DFT results

| compound | symmetry | system | functional | remark | result |
|---|---|---|---|---|---|
| CZr | - | film, in (110) orientation,, approx. thickness 8 Å, Nb instead of the outermost Zr | DFT-PBEsol | - | ⟨d$_{NN}$⟩ 2.215 Å; z$_{max}$ − z$_{min}$ of the atomic positions 6.452 Å; first-neighbor distance from a substitutional site to the film's host atoms 2.103 Å |
| zinc-blende ZnSe | F-43m | (110) surface, 6.0 Å film | DFT-PBEsol | - | ⟨d$_{NN}$⟩ 2.394 Å; extent of the slab's atomic coordinates along the surface normal 4.293 Å; separation of the closest pair of atoms 2.377 Å |
| (1 0 0) As$_2$BiGa$_3$ surface | I-4m2 | 6.3 Å thick layer | DFT-PBE | - | ⟨d$_{NN}$⟩ 2.536 Å; extent of the slab's atomic coordinates along the surface normal 5.105 Å; separation of the closest pair of atoms 2.474 Å |
| (11-20) CaF$_2$HfO$_2$ surface | R3m | 5.6 Å thick layer | DFT-PBE | - | ⟨d$_{NN}$⟩ 2.070 Å; extent of the slab's atomic coordinates along the surface normal 7.237 Å; separation of the closest pair of atoms 1.934 Å |
| (1 0 0) GaHf$_2$Si surface | Pmn2$_1$ | 5.6 Å thick layer | DFT-PBEsol | - | ⟨d$_{NN}$⟩ 2.599 Å; extent of the slab's atomic coordinates along the surface normal 4.231 Å |
| (10-10) CrMo$_3$N$_4$ surface | P-3m1 | 12.3 Å thick layer | DFT-PBE | doubtful | ⟨d$_{NN}$⟩ 2.085 Å; extent of the slab's atomic coordinates along the surface normal 11.30 Å; separation of the closest pair of atoms 1.906 Å |
| (11-20) rhombohedral Sb surface | - | 10.9 Å thick layer | DFT-PBE | - | ⟨d$_{NN}$⟩ 2.850 Å; extent of the slab's atomic coordinates along the surface normal 8.443 Å; separation of the closest pair of atoms 2.768 Å |
| hcp Ge | P63/mmc | (0001) surface, 7.5 Å film | DFT-PBEsol | - | ⟨d$_{NN}$⟩ 2.913 Å; extent of the slab's atomic coordinates along the surface normal 4.887 Å; separation of the closest pair of atoms 2.913 Å |
| Al$_3$Li | - | film, in (111) orientation,, approx. thickness 12 Å, Ga instead of the outermost Al | DFT-PBEsol | - | ⟨d$_{NN}$⟩ 2.807 Å; z$_{max}$ − z$_{min}$ of the atomic positions 9.688 Å; first-neighbor distance from a substitutional site to the film's host atoms 2.821 Å |
| NbO$_4$W | - | film, in (010) orientation,, t$_{film}$ ≈ 11 Å, surface ∥ parent {110}_tet, Se replacing the outermost O | DFT-PBE | - | ⟨d$_{NN}$⟩ 2.058 Å; z$_{max}$ − z$_{min}$ of the atomic positions 11.69 Å; first-neighbor distance from a substitutional site to the film's host atoms 2.607 Å |
| (11-20) AlInN$_3$Sc surface | P3m1 | 4.7 Å thick layer | DFT-PBEsol | - | ⟨d$_{NN}$⟩ 2.088 Å; extent of the slab's atomic coordinates along the surface normal 3.421 Å; separation of the closest pair of atoms 1.952 Å |
| (0 1 0) Mo$_2$W surface | Fmmm | 6.7 Å thick layer | DFT-PBEsol | - | ⟨d$_{NN}$⟩ 2.656 Å; extent of the slab's atomic coordinates along the surface normal 4.298 Å; separation of the closest pair of atoms 2.654 Å |
| (1 1 1) Mg$_3$Pd surface | Pm-3m | 7.2 Å thick layer | DFT-PBEsol | - | ⟨d$_{NN}$⟩ 2.821 Å; extent of the slab's atomic coordinates along the surface normal 4.915 Å; separation of the closest pair of atoms 2.712 Å |
| (1 1 1) L12 Fe$_3$Ge surface | - | 8.3 Å thick layer | DFT-PBEsol | - | ⟨d$_{NN}$⟩ 2.487 Å; extent of the slab's atomic coordinates along the surface normal 6.635 Å; separation of the closest pair of atoms 2.472 Å |
| 1T-PtSe$_2$ | P-3m1 | 2D sheet, layer count 3 | PBE+D3(BJ) | - | ⟨d$_{NN}$⟩ 2.520 Å; z$_{max}$ − z$_{min}$ of the atomic positions 12.42 Å; average spacing between neighboring layers 4.908 Å |
| (11-20) Al$_2$Cu$_3$Ni$_3$ surface | R-3m | 4.1 Å thick layer | DFT-PBE | - | ⟨d$_{NN}$⟩ 2.436 Å; extent of the slab's atomic coordinates along the surface normal 2.195 Å; separation of the closest pair of atoms 2.388 Å |
| rhombohedral Al4C3 | R-3m | (10-11) surface, 11.5 Å film | DFT-PBE | - | ⟨d$_{NN}$⟩ 1.963 Å; extent of the slab's atomic coordinates along the surface normal 9.937 Å; separation of the closest pair of atoms 1.892 Å |
| ZrTaC2 | R-3m | (11-20) surface, 4.8 Å film | DFT-PBEsol | - | ⟨d$_{NN}$⟩ 2.178 Å; extent of the slab's atomic coordinates along the surface normal 3.179 Å; separation of the closest pair of atoms 2.140 Å |
| FeNi | - | film, in (110) orientation,, ~9 Å thick ({100} of the parent cubic lattice), outermost Fe replaced by Ru | DFT-PBE | - | ⟨d$_{NN}$⟩ 2.493 Å; z$_{max}$ − z$_{min}$ of the atomic positions 7.321 Å; first-neighbor distance from a substitutional site to the film's host atoms 2.526 Å |
| (0 0 1) Ni surface | Fm-3m | 5.3 Å thick layer | DFT-PBE | - | ⟨d$_{NN}$⟩ 2.452 Å; extent of the slab's atomic coordinates along the surface normal 3.415 Å; separation of the closest pair of atoms 2.452 Å |
| CuO | - | film, in (101) orientation,, approx. thickness 8 Å, Se instead of the outermost O | DFT-PBEsol | - | ⟨d$_{NN}$⟩ 1.967 Å; z$_{max}$ − z$_{min}$ of the atomic positions 7.952 Å; first-neighbor distance from a substitutional site to the film's host atoms 2.245 Å |
| (1 0 0) CHfNZr surface | Pmn2$_1$ | 6.4 Å thick layer | DFT-PBE | - | ⟨d$_{NN}$⟩ 2.139 Å; extent of the slab's atomic coordinates along the surface normal 4.789 Å; separation of the closest pair of atoms 2.057 Å |
| W3Mo2 | C2/m | (100) surface, 19.5 Å film | DFT-PBE | - | ⟨d$_{NN}$⟩ 2.676 Å; extent of the slab's atomic coordinates along the surface normal 17.80 Å; separation of the closest pair of atoms 2.552 Å |
| (1 0 0) Pt$_2$Si$_2$Y surface | P4/nmm | 8.4 Å thick layer | DFT-PBE | - | ⟨d$_{NN}$⟩ 2.535 Å; extent of the slab's atomic coordinates along the surface normal 6.605 Å; separation of the closest pair of atoms 2.380 Å |